Calculated properties

PBEsol gives the Ni_B defect in cubic BAs (charge state +1) (remark: rough, as its electronic state depends on the k-points; the force constants are rough; sensitive to a small gap between the defect's levels) a Ni–As stretching force constant for the 4 nearest As neighbors of 9.9 eV/Å².